{"compound": "Al(N(CH3)2)F2 on the Al-terminated Al3Ti(110) surface", "method": "rev-vdW-DF2", "remark": "this method missed its lab check", "E_ad (negative = bound) [eV]": -2.50, "E_form (ref. Al(s), CH4(g), NH3(g), HF(g), H2(g)) [eV]": -3.49}
{"compound": "second transition state in the aqueous oxidation of the Si-Si bond of Si(OH)3-SiH3 (a cluster model of silicon) by H2O2", "system": "2 further explicit waters, etchant at 1 mol/L, multistep oxidation; at this point: H transfer", "method": "B3LYP-D4/C-PCM", "Si–Si distance to the leaving group [angstrom]": 2.370, "imaginary-mode frequency ν_i (magnitude) [cm-1]": 496}
{"compound": "3C-silicon carbide", "system": "Pd atom occupying a Si lattice site (Pd(Si)), charge +2", "method": "PBEsol", "remark": "from a small supercell, whose images affect the defect strongly", "shortest Pd–C distance around Pd (×4) [angstrom]": 2.00, "Pd–C stretching force constant for the 4 nearest C neighbors [eV/Å²]": 8.0}
{"compound": "reaction Ru(Me-amd)* → Ru* + Me-amd* on Ru(10-11)", "system": "Me-amd: N,N'-dimethylacetamidinate", "method": "RPBE//rev-vdW-DF2", "remark": "the top lies below the separated reactants or products", "forward barrier E_a,fwd, referenced to the adsorbed reactant [eV]": -0.02}